When a W vacancy defect in WSi$_{2}$ (tungsten disilicide) [I4/mmm, #139] is calculated with RPBE + dilute-defect thermodynamics with r2SCAN vibrations (remark: the same calculation in r2SCAN missed its lab check on diffusion in compounds; may not be converged with the cell's size), the log10 of the equilibrium defect site fraction (per lattice site) at 400 °C, on-stoichiometry is -12.6, the log10 of the equilibrium defect site fraction (per lattice site) at 400 °C, 0.2 at.% Si excess is -2.5 and the log10 of the equilibrium defect site fraction (per lattice site) at 400 °C, 0.2 at.% W excess is -31.3.